Computed values

Q: What does DFT-HSE06 give for IrAlMgNaO6 in R3, rhombohedral?
A: The theoretical Eg is 1.27 eV.